TaNbSe$_2$S$_2$I$_4$, sheet by DFT-PBEsol => ΔE$_{mix}$ vs. isostructural 2D NbSeSI$_2$ and 2D TaSeSI$_2$ -1.257 meV per atom